Calculated properties

Task: estimate the optB88-vdW//rev-vdW-DF2 result for CH4 adsorbed on the Si-terminated NbSi2(10-12) surface pre-covered by 3.9 Cl nm⁻² (1.53 nm² cell) (remark: the same calculation in rev-vdW-DF2 missed its lab check on clean surfaces).
Answer: adsorption energy E_ads (negative = bound) -0.21 eV and adsorption energy difference from the bare surface (positive if weaker) -0.03 eV